Computed values

- Ba2Se3 (space group C2/m): r2SCAN+rVV10 shifted to the HSE06 gap real part of the refractive index for E ∥ b at 589 nm 2.32, refractive index n for 589 nm light polarised at 30° to the c axis 2.35, n (λ = 589 nm, E at 40° to a) 4.00
- PON (space group P32): r2SCAN meta-GGA zz component of the P electric-field-gradient tensor in its principal axis system -7.08 ×10²¹ V/m², asymmetry parameter of the electric field gradient at P 0.84, zz component of the O electric-field-gradient tensor in its principal axis system 14.8 ×10²¹ V/m², asymmetry parameter of the electric field gradient at O 0.26, O quadrupolar coupling magnitude 9.16 MHz, highest nuclear quadrupole resonance frequency of oxygen 2.71 MHz
- tetragonal V$_3$Cr$_2$Mn (space group P4/mmm): r2SCAN meta-GGA 11 component of the elastic stiffness tensor in Voigt notation 251 GPa, 12 component of the elastic stiffness tensor in Voigt notation 34.3 GPa, 13 component of the elastic stiffness tensor in Voigt notation 52.0 GPa, 33 component of the elastic stiffness tensor in Voigt notation 261 GPa, 44 component of the elastic stiffness tensor in Voigt notation 45.6 GPa, 66 component of the elastic stiffness tensor in Voigt notation 53.1 GPa
- rhombohedral CeHO (space group R$\bar{3}$m): r2SCAN meta-GGA occupation n_5d per Ce atom 1.3, VBM-referenced center of mass of the occupied Ce 5d partial DOS -4.95 eV, occupation n_4f per Ce atom 1.2, VBM-referenced center of mass of the occupied Ce 4f partial DOS -0.64 eV, occupation n_2p per O atom 4.7, VBM-referenced center of mass of the occupied O 2p partial DOS -4.89 eV
- cubic NiGaGe (space group F$\bar{4}$3m): r2SCAN meta-GGA N(E$_F$) 0.33 per eV per atom
- Ca2CrTaO6 (space group I4/m): r2SCAN+U electron effective mass 0.69 m_e
- tetragonal Gd$_2$RuPt (space group P4/mmm): r2SCAN meta-GGA Ru quadrupolar coupling magnitude 39.0 MHz, highest nuclear quadrupole resonance frequency of ruthenium 11.7 MHz
- RhPd7Cu4 (space group P-1): r2SCAN meta-GGA average QTAIM charge of Rh 0.03 e, average QTAIM charge of Pd -0.15 e, average QTAIM charge of Cu 0.26 e